Computed values

With DFT-LDA, we obtain for Ga2HfPd9 in P4/mmm, tetragonal a density of states within about 0.4 eV of the Fermi level of 0.587 states/eV per atom.

Calculations on Fe2Au5Si in Pbam (on the lattice of Fe2Rh5Si) with GGA-PBEsol yield a density of states within about 0.4 eV of the Fermi level of 0.825 states/eV per atom, a spin polarisation near the Fermi level of -66.90 % and a largest spin moment on one atom of 2.436 μB.

With r2SCAN+rVV10, we obtain for La3Pt2O7 in I4/mmm a density of states within about 0.4 eV of the Fermi level of 0.119 states/eV per atom.

Calculations on Ba2SrAg3In9 in Fmm2 with MS-PBEl yield a density of states within about 0.4 eV of the Fermi level of 0.422 states/eV per atom.

Calculations on ordered Mn8Si0.5Ge0.5 in C2/m, monoclinic with r2SCAN+rVV10 yield a density of states within about 0.4 eV of the Fermi level of 1.141 states/eV per atom.

With HSEsol, we obtain for NbS4Se4W3 in Imm2, orthorhombic (+3% uniaxial strain along [001]) a density of states within about 0.4 eV of the Fermi level of 0.238 states/eV per atom.

Calculations on C5Si6Sn in P3m1, trigonal (at 1.5 GPa) with LDA+SOC yield a density of states within about 0.4 eV of the Fermi level of 0.249 states/eV per atom.

With GGA-PBEsol, we obtain for AlS3Ti in Pnma, orthorhombic a density of states within about 0.4 eV of the Fermi level of 0.521 states/eV per atom, a spin polarisation near the Fermi level of 78.06 % and a largest spin moment on one atom of 0.827 μB.

Calculations on Ti3Mo13 in Amm2 with r²SCAN yield a density of states within about 0.4 eV of the Fermi level of 0.624 states/eV per atom.

Calculations on Mg4NiPtS8 in C2/m with r²SCAN (remark: doubtful: the average over energy may be far from the value at the Fermi level itself, and can even change the other way) yield a density of states within about 0.4 eV of the Fermi level of 0.327 states/eV per atom.

With r2SCAN+D4, we obtain for AlAsBaO8P in P3m1, trigonal (+5.4% shear strain between [1-100] and [0001]) a density of states within about 0.4 eV of the Fermi level of 0.511 states/eV per atom.

With BEEF-vdW, we obtain for In2SbTe3 in P-3m1 a density of states within about 0.4 eV of the Fermi level of 0.278 states/eV per atom.